First-principles data

Q: What does GGA-PBEsol give for the (10-10) face of FeCoSi (No. 189) (t_film = 10.1 Å)?
A: The theoretical E_gap is 0.00 eV.

Q: What does GGA-PBEsol give for the (10-10) face of Ti₃Pd₃Ge₂Si (No. 189) (t_film = 17.0 Å)?
A: The theoretical E_gap is 0.00 eV.

Task: estimate the PBEsol0 result for Cd₈Se₃STe₄ (No. 6).
Answer: theoretical E_gap 1.50 eV

Q: What does mBEEF give for the (110) face of MgYAuCu (No. 216) (t_film = 9.5 Å)?
A: The theoretical E_gap is 0.00 eV.